Calculated properties

## HfTiO4 [I-4m2], +1.6% biaxial strain in the (001) plane
MACE-MPA-0 (machine-learned potential) results
V/N: 13.2 Å3/atom